DFT results

Calculations on Si on P's site at the In core of the Lomer edge dislocation in InP in F-43m (Burgers vector 1/2⟨110⟩, line along ⟨110⟩, glide plane (001), core structure: 5/7 ring, one defect per 16.7 Å of line) with r2SCAN meta-GGA (remark: the crystal between the cell's cores is strongly sheared) yield a d_NN(Si), bulk, q = -1 of 2.53 Å and a net charge on the silicon atom from Löwdin population analysis, for the bulk defect with total charge -1 of -0.29 e.